Nb1 O6 Pu1 [R-3] | DFT (r2SCAN) | ab-plane hole mass: 1.9 m_e | hole eff. mass (c direction): 2.3 m_e
C8H18F6O6P2S2 [R-3m] | r2SCAN+rVV10 | ab-plane hole mass: 22 m_e
C17H17BrO5 [P2_1] | r2SCAN+rVV10 | hole effective mass at 2 degrees from the crystallographic c direction: 25 m_e | hole mass along the b-axis: 30 m_e
Ag2 Bi1 Sc1 Se4 [P2/m] | DFT (r2SCAN) | hole effective mass at 16 degrees from the crystallographic c direction: 0.10 m_e | hole effective mass m_h* at 16° from the (100) normal: 0.51 m_e | hole mass along the b-axis: 0.60 m_e
Ca1 H10 Sr4 [R-3m] | DFT (r2SCAN) | ab-plane hole mass: 0.39 m_e | hole eff. mass (c direction): 0.44 m_e
TmScO2Se [P21/m] | DFT (r2SCAN) | hole mass along the b-axis: 0.29 m_e | hole effective mass m_h* at 12° from the (001) normal: 2.0 m_e | m* of holes at 12° from the a-axis: 10 m_e
F3 Fr1 Na2 [I4/mmm] | DFT (r2SCAN) | ab-plane hole mass: 1.4 m_e
Fe2 Mg1 O6 Sn1 [R3] | r2SCAN+U | ab-plane hole mass: 2.5 m_e | hole eff. mass (c direction): 4.1 m_e